DFT results

Task: estimate the PET-OMat-S (machine-learned potential) result for Al4NP2Sb [P3m1].
Answer: elastic stiffness constant C44 31.04 GPa, Poisson's ratio (Hill) 0.358, empirical Vickers hardness estimate 3.704 GPa, polycrystalline longitudinal elastic wave velocity v_l 5.896 km s⁻¹, polycrystalline transverse sound velocity 2.776 km s⁻¹ and Debye temperature Θ_D from the average sound velocity 343.1 K

Task: estimate the DFT (PBEsol) result for SnPb₄S₂Te₃ [No. 107].
Answer: lattice parameter a 4.409 Å, lattice parameter c 30.90 Å, mass per unit volume 7.710 g/cc and mean nearest-neighbor separation 2.979 Å

Task: estimate the rev-vdW-DF2 result for CdAl₂SnO₆ [No. 164] (biaxial ε_∥ = +2%, (0001) plane).
Answer: strain energy 2.575 meV per atom and average in-plane stress (σ_xx + σ_yy)/2 (tensile > 0) 1.011 GPa

Q: What does DD-RSH-CAM give for Sr2SeI2 [R-3m]?
A: The calculated bandgap energy is 4.88 eV.

Task: estimate the PET-OMat-S (machine-learned potential) result for Sn₅Pb₄Si₃ [No. 156] (biaxial ε_∥ = +3%, (11-20) plane).
Answer: V/N 35.6 Å3/atom

Task: estimate the r2SCAN+D3(BJ) result for ZrTi₄Se₁₀ [No. 164].
Answer: lattice parameter a 3.589 Å, lattice parameter c 30.26 Å, mass per unit volume 5.274 g/cc, mean nearest-neighbor separation 2.577 Å, shortest Zr–X distance (X in the first shell) 2.652 Å and longest Zr bond length in the first coordination shell 2.652 Å

Task: estimate the r2SCAN+D3(BJ) result for Hf2SnSSe5 [P3m1] (+2% biaxial strain in the (0001) plane).
Answer: electron effective mass 0.49 m_e

Task: estimate the r2SCAN meta-GGA result for beta-Mn-type Mo₃Al₂C (biaxial ε_∥ = -1.5%, (110) plane).
Answer: V/N 13.2 Å3/atom

Q: What does HISS give for C₁₂H₁₂N₂Te₂ [No. 2] (8 GPa)?
A: The calculated direct band gap is 1.954 eV and the reciprocal of the direction-averaged inverse hole effective mass is 0.736 m_e.

Q: What does DFT (PBEsol) give for LuFe₂ [No. 227]?
A: The lattice parameter a is 7.009 Å, the mass per unit volume is 11.06 g/cc and the mean nearest-neighbor separation is 2.621 Å.
Measurements on LuFe2 (Fd-3m) find a = 7.217 Å (MgCu2 type).

Task: estimate the optB88-vdW result for TaVTi₂Se₈ [No. 2] (at the lattice parameters of TaVSn₂Se₈).
Answer: DOS within ~0.4 eV of E_F 0.567 states/eV per atom, spin polarization near the Fermi level 54.77 % and largest single-site spin moment (m_max) 1.934 μ_B

Task: estimate the DFT (PBEsol) result for CoAg2Cu2 [I4/mmm] (+2% biaxial strain in the (001) plane, other dimensions held).
Answer: mean nearest-neighbor separation 2.573 Å, shortest Cu–X distance (X in the first shell) 2.472 Å and longest Cu bond length in the first coordination shell 3.000 Å